Ca3Ni2Si4O14 (C2/c) / r2SCAN+U / elastic constant C46: 3.0 GPa